When an isolated La solute atom in beta-Ta [P4_2/mnm] is calculated with DFT-r2SCAN, the E_sol(La_Ta) is 2.50 eV, the enthalpy of solution of La substituting for Ta at the solubility limit is 2.50 eV and the La_Ta defect relaxation volume ΔV_rel is 8.3 Å^3.